BF3 adsorbed on GaN(0001) with NH2 on 3/4 of the top Ga atoms and NH3 on the remaining 1/4, 0.95 intact molecules per nm² by r2SCAN+rVV10 (remark: the slab has an unscreened polarization field) → minimum B-N distance between adsorbate B and surface N 1.60 angstrom, smallest H-acceptor separation among surface-donated N-H···F hydrogen bonds 1.84 angstrom, largest Δr(B–F) upon adsorption 0.086 angstrom